When the Ga4NP2Sb(11-20) surface (space group P3m1) (9.5 Å film) is calculated with r2SCAN+D3(BJ)-ATM, the calculated band gap is 0.98 eV. When the (10-11) surface of MgIn6Sn2 (space group P-3m1) (8.2 Å film) is calculated with DFT (LDA), the calculated band gap is 0.00 eV. We ran DFT-HSE06 on the (101) surface of LaRhPF (space group P4/nmm) (10.7 Å film) and found that its calculated band gap is 0.00 eV. When a (100) slab of Nb4Pt intermetallic (space group Fmmm) (6.9 Å film) is calculated with DFT-HSE06, the calculated band gap is 0.00 eV. When Cu4ScInAl2Se8 (space group Amm2) is calculated with OFR2, the calculated band gap is 0.47 eV. We ran DFT-HSE06 on the (10-11) surface of Ir3Sn4 (space group R-3m) (10.7 Å film) and found that its calculated band gap is 0.00 eV. We ran DFT-HSE06 on a (10-10) slab of rhodium nickel telluride RhNi2Te6 (space group P-31m) (5.8 Å film) and found that its calculated band gap is 0.00 eV. We ran HISS on TlHClBr (space group Cm) and found that its calculated band gap is 4.50 eV. When a (010) slab of ruthenium bismuth antimonide RuBiSb (space group P21/c) (10.2 Å film) is calculated with HSE12s, the calculated band gap is 0.00 eV. When the Te(010) surface (space group P212121) (12.7 Å film) is calculated with DFT-PBEsol, the calculated band gap is 0.28 eV. In the lab, bulk Te (trigonal) shows a band gap of 0.33 eV (300 K, direct). We ran DFT-HSE06 on the tantalum tungsten nitride TaW3N4 (space group P-6m2) and found that its calculated band gap is 0.00 eV. When Fe3CoPtNi intermetallic (space group Amm2) is calculated with PBEsol+DMFT, the calculated band gap is 0.00 eV. We ran r2SCAN+SOC on the (010) surface of Cu2SnS3 (space group Fdd2) (11.4 Å film) and found that its calculated band gap is 0.30 eV. We ran HSEsol on In2PSb (space group C2) and found that its calculated band gap is 0.47 eV. When the lutetium scandium copper oxide Lu2ScCuO6 (space group P-1) is calculated with DFT-HSE06, the calculated band gap is 2.07 eV. When Fe2GeO5 (space group Cmcm) is calculated with DFT-r2SCAN, the calculated band gap is 0.67 eV.